{"compound": "ZrHf2SiC4 (11-20)", "space_group": "P3m1", "system": "film thickness 8.7 Å", "method": "HSE12s", "E_vac − E_VBM [eV]": 3.8}